DFT results

| Compound | Symmetry | Case | Functional | Remark | Result |
|---|---|---|---|---|---|
| amorphous multicomponent oxide with In, Ga and Zn cations in a mole ratio of 4:2:3 | - | O atom (bonded to 1 In and 2 Ga at 1.88 to 2.18 Å), undefected host, quenched structure no. 2 | LAK on r2SCAN geometries | such values missed their lab check; a learned potential made the glass | quadrupole coupling C_Q of ¹⁷O 5.16 MHz |
| low-density a-InGaZnO₄ model with ρ = 4.75 g·cm⁻³ | - | Ga atom (neighbours O at 1.84, 1.84 and 1.87 Å; H at 1.56 Å; nearest metal In at 2.99 Å; 1.56 Å from the defect) at interstitial H (charge -1; as H on metal; nearest metals Ga at 1.6 Å, Ga at 2.0 Å, Ga at 2.8 Å, Zn at 3.3 Å and In at 3.4 Å) | LAK on r2SCAN geometries | such values missed their lab check; a learned potential made the glass; usually not the lowest form at this charge | quadrupole coupling C_Q of ⁷¹Ga 19.7 MHz; field-gradient asymmetry η 0.56 |
| hydroxylated monoclinic HfO₂ (-111) facet with 2.3 terminal OH and 2.3 μ-OH groups per nm² | - | O atom (bonded to Ru, and to Hf of the surface; one of 2 alike) of intact adsorbed RuO4, coverage 0.76 × 10¹⁴ cm⁻² | r2SCAN ΔSCF on r2SCAN+rVV10 geometries | its lab check passed, but had no case like this | initial-state part of the O 1s shift (relative to the substrate's own line) 1.24 eV |
| amorphous SiO2 with 4.1 OH per nm² | - | N atom (in a molecule with no bond to the surface; bonded to 2 C and Si; accepting an H bond from O) of intact adsorbed trimethyl(pyrrolidino)silane, coverage 0.69 per nm² | PBEsol ΔSCF on r2SCAN+rVV10 geometries | not checked against measurements; one small patch, and a learned potential made the glass; the surface is metastable, as it has a lower form; at best metastable, as a reacted form is lower | core-level N 1s binding-energy shift (relative to N bonded to 2 C and Si in gaseous SiMe3(NC4H8)) 0.86 eV |
| 4H-SiC with SiO₂ films on its polar faces (model 4) | - | C atom (bonded to 4 Si at 1.85 to 1.90 Å; 2.6 Å from the defect's centre; 1.4 Å into the 4H-SiC from the interface at the Si face (0001) of 4H-SiC) at a C dangling bond (backed by three Si, a C adatom on the hollow site) (charge 0; spin moment 1 μB; 0.4 Å into the amorphous SiO2 from the interface at the Si face (0001) of 4H-SiC) in a stack | PBEsol ΔSCF on HSE06 geometries | atoms' shifts narrowly missed their lab check; one small model of the interface; the mean of any spin-split line | core-level C 1s binding-energy shift (relative to the mean line inside the 4H-SiC without the defect) -0.20 eV |
| CsCl-type PdLu | Pm-3m | - | r2SCAN+SOC | not checked against measurements | ballistic conductance per area (across the (001) plane) 0.785 ×10¹⁵ S/m²; ballistic conductance per area (across the (110) plane) 0.889 ×10¹⁵ S/m²; ballistic conductance per area (across the (111) plane) 0.933 ×10¹⁵ S/m²; ballistic conductance per area (mean over all planes) 0.882 ×10¹⁵ S/m² |
| bare (100)-oriented copper surface | - | ordered monolayer of the phosphonic acid C10H6F17O3P (R-PO(OH)2 → RPO3* + H2, R = 1H,1H,2H,2H-perfluorodecyl), 2.63 molecules/nm², 1 per cell | optB88-vdW on rev-vdW-DF2 geometries | not checked against measurements | reaction energy per molecule (from the uncoated surface and the gas, negative if favourable) -2.50 eV |
| W at the Σ5 (210)[001] symmetric tilt grain boundary in fcc Ir | - | one solute atom per 0.83 nm² | RPBE | only its sign in r2SCAN was checked against measurements; the fracture surfaces are metastable | Rice-Wang change in the work of separation per solute atom (negative if embrittling) (solute at its most stable site on either fracture surface) -0.12 eV |
| helium–molybdenum neutral-atom pair in isolation | - | lowest electronic state found, classical scattering, repulsive part of the potential, vs. center-of-mass energy | scalar-relativistic PBE0 | not checked against measurements | momentum-transfer cross section (at 100 eV) 1.61 Å²; momentum-transfer cross section (at 300 eV) 0.811 Å²; momentum-transfer cross section (at 1000 eV) 0.325 Å²; momentum-transfer cross section (at 3000 eV) 0.113 Å² |
| clean RuAl(110) surface | - | O atom (in CO; bonded to C) of reacted Mo(CO)6 (split into C5MoO5 (on Al and Ru) and CO (on Al and Ru)), coverage 1.00 × 10¹⁴ cm⁻² | PBEsol ΔSCF on r2SCAN+rVV10 geometries | not checked against measurements; other products may be lower | core-level O 1s binding-energy shift (relative to O bonded to C in gaseous hexacarbonylmolybdenum, after adding the adsorbate-free surface's work function) -4.13 eV |
| an extra F atom in amorphous Mo2C | - | mean over cells, without zero-point energy | RPBE on rescaled r2SCAN geometries | not checked against measurements; an unconverged hop may be higher; for H in metallic glasses such barriers are mostly above the measured ones; a learned potential made the glass | activation energy of permeation (per atom, from F2 gas) 0.85 eV |
| NH₃ adsorbed on Ru(0001) precovered with 1 ML H in fcc hollows | - | molecular adsorption, coverage 0.99 nm⁻² | RPA@PBEsol//r2SCAN+rVV10 | not checked against measurements | adsorption energy (negative if bound) -0.20 eV |
| AlO* dissociation to Al* and O* on the Mo(321) surface | - | - | rev-vdW-DF2 | this method missed its lab check | activation barrier from the adsorbed reactant 0.75 eV |
| intermediate of the gas-phase insertion Ti(N(CH3)2)2Cl2 + SiH2 → Ti(N(CH3)2)2(SiH2Cl)Cl | - | singlet, not on the pathway, new bonds present alongside those to be cleaved | r2SCAN-D4//ωB97X-D3(BJ) | not checked against measurements | enthalpy at 298 K relative to the separated reactants -111.8 kJ/mol |
| Si(100)-(2×1):F with one F per dimer Si atom | - | one impact of a neutral 25 eV Ar atom, incident along the normal, on a line that passes 1.28 Å from F 1.5 Å above the top and 1.26 Å from Si at the top, slab at 0 K | r2SCAN meta-GGA | not checked against measurements; one trajectory, not a mean | lasting energy change (of the relaxed slab and whatever left it, at rest, over the untouched slab and the free projectile) 1.77 eV |
| Ir-atom interstitial in amorphous SiCN:H film material with hydrogen concentration of 39 at.% | - | charge q = +3, E_F − E_VBM = E_g/2, mean of the per-cell minimum-energy sites | PBEsol on r2SCAN geometries | not checked against measurements; the glass is a bond-switching model; the glass settled further in some cells | solution energy (against bulk Ir) 6.57 eV; solution energy (against a free Ir atom) -1.80 eV |